Crystal & Space group & Theory & Remark & ΔE$_{mix}$ vs. Cm In$_{2}$ScAlN$_{4}$ and Cm Y$_{2}$ScAlN$_{4}$ [meV atom⁻¹] \\
\hline
YInScAlN$_{4}$ & Cm & PBE & doubtful: the cell and its end members may not have kept one structure & 28.27 \\